Simulation summary

r²SCAN + transition-state theory with a kT/h prefactor run on O vacancy close to the Ge(001)/GeO2 interface, 1.9 Å into the amorphous GeO2 from interface 1, total charge +1, reaction: Ge-H-Ge → Ge-Ge + H on a nearby anion (remark: one path at one site in one model; not checked against measurements) finished: log10 of the zero-point-corrected forward rate per second (at 125 °C) = -6.2, log10 of the zero-point-corrected forward rate per second (at 400 °C) = 1.8